[r²SCAN+rVV10] tetragonal NdOBr(001) on cubic InP(110): work of separation = 0.297 J m⁻², d_min (film–substrate) = 3.03 angstrom, dipole-induced potential shift at the interface = -0.282 eV
[r²SCAN+rVV10] orthorhombic GeS(100) on rhombohedral CuAlO2(01-12): work of separation = 0.533 J m⁻², d_min (film–substrate) = 2.66 angstrom, dipole-induced potential shift at the interface = -0.0242 eV
[r²SCAN+rVV10] cubic GaSb(110) on cubic ErNiSb(110): work of separation = 1.94 J m⁻², d_min (film–substrate) = 2.63 angstrom, dipole-induced potential shift at the interface = 0.447 eV
[r²SCAN+rVV10] cubic LuN(100) on cubic Ge(111): work of separation = 1.25 J m⁻², d_min (film–substrate) = 1.98 angstrom, dipole-induced potential shift at the interface = -1.30 eV